First-principles data

adsorbed cyclo[CH(SiI)CHCHCHCH] species on (011)-oriented, silicon-terminated RhSi (isostructural with MnP, axes chosen so that b < a < c) by rev-vdW-DF2 -> closest I(ads)–Rh(surf) contact 2.89 Å, closest Si(ads)–Rh(surf) contact 2.31 Å, closest C(ads)–Si(surf) contact 1.94 Å, closest C(ads)–Rh(surf) contact 2.49 Å, I–Si bond length in the adsorbate 2.67 Å, Si–C bond length in the adsorbate 1.94 Å
HI adsorbed on bare Rh(111), coverage 1.01 per nm², intact by r²SCAN+rVV10 (remark: at best metastable, as a reacted form is lower in r2SCAN+rVV10) -> shortest bond length between an I atom of the adsorbate and an Rh atom of the surface 2.63 Å, largest change in iodine-hydrogen bond length on adsorption 0.074 Å
atomic I adsorbed on Al/Rh-terminated RhAl(110) by rev-vdW-DF2 -> closest I(ads)–Rh(surf) contact 2.79 Å, closest I(ads)–Al(surf) contact 2.96 Å